Simulation summary

1. Hf1 N4 Ti2 Zr1 (space group P4/mmm, No. 123), Mo-on-Ti substitution, 1/8 substitution: SCAN+rVV10 D(E) averaged from about 0.4 eV below to about 0.4 eV above EF 0.439 states/eV per atom